DFT results

FeMnO$_{5}$Y (Pbam, #55)
functional: r2SCAN+U
onset of opposite-spin states below the top of the valence band: 0.81 eV
absolute difference between majority- and minority-spin CBM energies: 0.54 eV

Be$_{2}$O$_{6}$SnSr$_{2}$ (R$\bar{3}$m, #166)
functional: DFT (r2SCAN)
average volume of strontium atoms by Bader partitioning: 16.5 Å³
average volume of beryllium atoms by Bader partitioning: 1.5 Å³
average volume of tin atoms by Bader partitioning: 9.6 Å³
average volume of oxygen atoms by Bader partitioning: 14.7 Å³

Ni$_{5}$SnY$_{12}$ (Immm, #71)
functional: DFT (r2SCAN)
Im ε$_{inter}$ at ħω = 0.5 eV: 52
Im ε$_{inter}$ at ħω = 0.75 eV: 38
Im ε$_{inter}$ at ħω = 1 eV: 41
Im ε$_{inter}$ at ħω = 1.25 eV: 27
Im ε$_{inter}$ at ħω = 1.5 eV: 23
Im ε$_{inter}$ at ħω = 2 eV: 17

Cs$_{3}$F$_{2}$H (P$\bar{3}$m1, #164)
functional: r2SCAN + SOC
valence-band spin-splitting energy: 0.00 meV
k-linear spin-splitting coefficient of the valence band: 0.00 eV Å
spin splitting of the conduction band: 0.00 meV
SOC-induced spin-splitting parameter α (conduction band): 0.00 eV Å

RbIrCl6 (R-3m)
functional: r2SCAN+rVV10
calculated smallest direct band-gap energy E$_{g}$,dir: 0.29 eV

Ag$_{6}$F$_{12}$Zn (R$\bar{3}$, #148)
functional: DFT (r2SCAN)
Drude plasma frequency: 0.73 eV
rms Fermi velocity ⟨v_F²⟩^(1/2): 0.91 ×10⁵ m/s
product of resistivity and mean free path: 91.6 ×10⁻¹⁶ Ω m²
lowest plasma frequency ω$_{p}$: 0.64 eV
max. plasma freq.: 0.87 eV
ρλ product along the best axis: 66.1 ×10⁻¹⁶ Ω m²

CrRbTe$_{2}$ (R3m, #160)
functional: r2SCAN+rVV10
cell volume per atom: 30.5 Å3/atom

Al$_{2}$Ca$_{2}$Cu (Immm, #71)
functional: DFT (r2SCAN)
D(E$_{F}$): 0.44 per eV per atom